Formula	Case	Functional	Remark	Si–Si distance at the transition state (breaking bond) [Å]	Magnitude of the TS imaginary frequency with the slab atoms held fixed [1/cm]	Bader charge on the adsorbate in the transition state (net) [e]	Zero-point vibrational energy correction to the forward reaction barrier [eV]
Si2H6* → 2 SiH3* at the Si-terminated tetragonal MoSi2(112) surface covered beforehand by 5.6 I per square nanometre	simulation cell of 1.24 nm² in the surface plane	rev-vdW-DF2	the barrier may be far too high, as the path may not begin at the reactant's lowest pose; the surface itself rearranges; the layer rearranges into a higher form than its reference, and a lower one may exist; the search may have missed a lower arrangement of the layer	2.65	108	0.02	-0.03
reaction Si2Cl6* → 2 SiCl3* on Si-terminated PtSi(011) (axes b < a < c) precovered with 3.8 CH2CHCH2 per nm²	simulation cell of 1.58 nm² in the surface plane	rev-vdW-DF2	the barrier may be too low, as DFT didn't follow the whole path; DFT didn't follow the whole path	3.11	92	-0.45	-0.04